{"formula": "monoclinic HfO2", "case": "N_{O}, on the O site with 3 Hf neighbours at a mean 2.08 Å, net spin 0 μB at charge +3 and 1 μB at charge +2, in a metastable form at charge +2", "xc": "DD-r2SCAN", "remark": "one charge is never the lowest (negative U)", "transition level above valence band (+3/+2) [eV]": 1.68, "transition level below conduction band (+3/+2) [eV]": 4.90}
{"formula": "interstitial O in amorphous In-Ga oxide (In:Ga = 2:1)", "case": "at a site where it rests at charge 0 as a peroxide ion, with O bonded to Ga at 1.86 Å, In at 2.17 Å, and O bonded to In at 2.22 Å, In at 2.52 Å", "xc": "HSE06", "remark": "a learned potential made the glass; not checked against measurements, and a related check on crystals missed; one site in one model; includes a lasting rearrangement of the glass", "transition level above valence band (0/-2) [eV]": 1.35}
{"formula": "3C-CSi", "case": "Ir_{C}", "xc": "HSE06 + a hydrogenic model with r2SCAN's band mass", "remark": "spin-orbit coupling matters here, and is left out; less sure for a partly filled d or f shell", "transition level above valence band (+1/0) [eV]": 2.19, "transition level below conduction band (+1/0) [eV]": 0.04}
{"formula": "β-Ga2O3", "case": "Cu_{i}", "xc": "r2SCAN with HSE06 band edges", "remark": "a lower state may be missing; less sure for a partly filled d or f shell; an unsure finite-size correction; the carriers may be the host's own; a charge may not be stable; the host's gap may be too narrow", "transition level above valence band (+3/+2) [eV]": 0.60, "transition level below conduction band (+3/+2) [eV]": 3.59}